First-principles data

r2SCAN run on NZr2 in Pmmn finished: cell volume per atom = 16.3 A^3/atom
r2SCAN run on RuIr5 in Cmmm finished: cell volume per atom = 14.1 A^3/atom
r2SCAN run on BGa7Gd8O24 in P-1 finished: cell volume per atom = 11.3 A^3/atom
r2SCAN run on ClGdO3Se in Pnma finished: cell volume per atom = 19.2 A^3/atom